Simulation summary

CoGa2Se4 [I-42m], +1.5% biaxial strain in the (001) plane, other dimensions held | HSE06 | computed band gap 2.20 eV
VSe [#194] | HSE06 (remark: not the ground state; doubtful) | computed band gap 1.27 eV
In3Al2P2Sb3 [#160], ε_[1-100] = +1.5%, uniaxial | HSEsol | computed band gap 0.00 eV
Mo5WPt2 [C2/m] | r2SCAN | computed band gap 0.00 eV